DFT results

Q: What does r²SCAN ΔSCF on r²SCAN+rVV10 geometries give for a C atom (bonded to H, 2 C and Zr; one of 5 alike) of intact adsorbed ZrCp(NMe2)3 on amorphous Al2O3 with 7.2 OH groups/nm² (coverage = 0.45/nm2) (remark: not checked against measurements; one small patch, and a learned potential made the glass; the surface is metastable, as it has a lower form; at best metastable, as a reacted form is lower; a bond of the surface opens)?
A: The core-level C 1s binding-energy shift (relative to C bonded to H, 2 C and Zr in gaseous ZrCp(NMe2)3) is 0.41 eV, the initial-state part of the C 1s shift (relative to C bonded to H, 2 C and Zr in gaseous ZrCp(NMe2)3) is 0.97 eV and the final-state (screening) part of the C 1s shift (relative to C bonded to H, 2 C and Zr in gaseous ZrCp(NMe2)3) is -0.56 eV.

Task: estimate the ωB97M-V//ωB97X-D3(BJ) result for the reactant complex of the gas-phase abstraction Ru(PhEt)(chd) + F → Ru(cyclo[C(CH2CH2)CHCHCHCHCH])(chd) + HF (doublet; PhEt: ethylbenzene, chd: 1,3-cyclohexadiene) (remark: not checked against measurements).
Answer: enthalpy at 298 K relative to the separated reactants -242.0 kJ/mol

Q: What does LC-ωPBE-D3(BJ)/SMD//B3LYP-D4 give for wet-chemical oxidation of the Si-Si bond in the SiGe model cluster SiF3-Si(GeH3)3 by aqueous peracetic acid (stepwise oxidative pathway, 1 M etchant, 3 added explicit waters) (remark: this method missed its lab check)?
A: The Gibbs energy barrier at 25 °C (largest rise from the reactants or any minimum reached first) is 63.8 kJ/mol and the log10 of the Eyring rate per bond in s⁻¹ (25 °C, 1 mol/L of etchant) is 1.6.

Task: estimate the HSE06 on r²SCAN geometries result for a Zn atom (bonded to 4 O; 3.08 Å from the defect) at interstitial H (charge +1; as a hydroxyl; nearest metals Zn at 2.2 Å, Zn at 2.4 Å, Zn at 2.5 Å, Zn at 2.6 Å and Zn at 3.0 Å) in amorphous In-Zn oxide (In:Zn = 1:5) (remark: such values missed their lab check; a learned potential made the glass; includes a lasting rearrangement of the glass).
Answer: quadrupole coupling C_Q of ⁶⁷Zn 23.6 MHz

Q: What does r²SCAN give for Al-site Ge at the 30° Sb-core Shockley partial in cubic AlSb (aluminium antimonide) (space group F-43m) (Burgers vector 1/6⟨112⟩, line along ⟨110⟩, glide plane (111), core structure: glide set, with its core atoms paired along the line, one defect per 17.5 Å of line) (remark: not checked against measurements)?
A: The transition level above the bulk valence band (+1/0, in the bulk) is 0.94 eV and the transition level above the bulk valence band (0/-1, in the bulk) is 1.29 eV.

Task: estimate the DD-RSH-CAM result for a ruthenium interstitial (Ru_{i}) in tetragonal MgZnSe2 (space group P-4m2) (ordered phase of the alloy) (remark: a lower state may be missing; this method missed its lab check on levels).
Answer: zero phonon line (electron capture at charge +2) 2.25 eV, relaxation energy (electron capture at charge +2) 0.62 eV, mean phonon energy (electron capture at charge +2) 22 meV, lower bound on the Huang Rhys factor (electron capture at charge +2) 28.5, classical barrier to nonradiative capture (electron capture at charge +2) 1.06 eV and emission peak if radiative (electron capture at charge +2) 1.63 eV

Q: What does PBEsol on r²SCAN geometries give for iridium interstitial migration in hexagonal NbSi2 (niobium disilicide) (space group P6222) (remark: not checked against measurements)?
A: The migration barrier (along [100]) is 1.79 eV, the migration barrier (in all three dimensions) is 2.22 eV and the solution energy at the highest saddle (against bulk Ir) is 4.21 eV.

Q: What does r²SCAN+rVV10 give for the band of the N-C stretch of CH2 bonded to C and N (mixed with the antisymmetric Si-N stretch of N bonded to two C and two Si; the 3rd highest in wavenumber of 3 such; one mode per cell) at the reacting site after the step Hf(NEtMe)4 → Hf(NEtMe)3* + NEtMe* on bare low-quartz SiO2(0001) closed by Si-O-Si bridges (1.4 nm² surface cell) (remark: the product may have lower forms; less sure, as it couples to atoms that were held)?
A: The share of the named motion in the band is 28 %.